Task: estimate the DFT (r2SCAN) result for BaB2C6 (Cm, No. 8).
Answer: magnetization M 0.00 μ_B/atom

Q: What does DFT (r2SCAN) give for Mg2Pd5Zn3 (P4/mmm)?
A: The electrical resistivity at 300 K is 4.9 μΩ-cm.

Q: What does r²SCAN+rVV10 give for PbRu(CN)4 (P2_1, No. 4)?
A: The formation energy per atom is 0.23 eV per atom.

Q: What does r²SCAN+rVV10 give for Ba2NiTiO5 (P6_3/mmc, No. 194)?
A: The density ρ is 5.33 g/cm3, the formation energy ΔEcp relative to the most competing phases is 148 meV per atom and the atomization energy per atom is 5.90 eV per atom.